Simulation summary

When Au4 La2 Sb1 Sn1 (space group #164) is calculated with DFT (r2SCAN), the hyperbolic spectral bandwidth Δ(ħω) is 0.00 eV and the mean imaginary part of the interband dielectric function from 800 to 2500 nm is 36.
We ran r2SCAN+U on Bi1 Co1 O6 Rh1 (space group #149) and found that its hyperbolic spectral bandwidth Δ(ħω) is 0.00 eV and its mean imaginary part of the interband dielectric function from 800 to 2500 nm is 19.
When Al6 La1 Zn2 (space group #123) is calculated with DFT (r2SCAN), the hyperbolic spectral bandwidth Δ(ħω) is 0.00 eV and the mean imaginary part of the interband dielectric function from 800 to 2500 nm is 62.
When Ag4 S8 Sb3 (space group #166) is calculated with DFT (r2SCAN), the hyperbolic spectral bandwidth Δ(ħω) is 0.00 eV and the mean imaginary part of the interband dielectric function from 800 to 2500 nm is 2.6.